First-principles data

Compound, Space group, Method, Modulus of rigidity [GPa], Young's modulus (Y) [GPa]
Pd20Te7, "R-3, No. 148", DFT-r2SCAN, 23, 66
La2AgIn8, P4/mmm, DFT-r2SCAN, 27, 70
LiZrSb, P4/nmm, DFT-r2SCAN, 15, 40
Al23B50, P-1, DFT-r2SCAN, 125, 308
Mo16Y15LaO48, "Cm, No. 8", r2SCAN+U, 71, 189
Pt3B2, "R-3c, No. 167", DFT-r2SCAN, 83, 226
AlSiPo, R-3m, DFT-r2SCAN, 16, 39
Mn2P5O16, "P2/c, No. 13", DFT-r2SCAN, 40, 94
FeSrNaF6, "P212121, No. 19", DFT-PBEsol, 18, 48
Er4P3Te, "P63/mmc, No. 194", DFT-r2SCAN, 61, 149
ScY3, "P63/mmc, No. 194", DFT-r2SCAN, 29, 70
CoHF3, "Pnma, No. 62", r2SCAN+U, 7, 19
ZnRh2Y2, "Immm, No. 71", r2SCAN+rVV10, 37, 101
Co5Te4O11Cl4, P-1, r2SCAN+U+rVV10, 16, 42
Sr2ZnMoO6, P21/c, DFT-r2SCAN, 60, 159
LiCu5B12O24, I-4, DFT-r2SCAN, 101, 255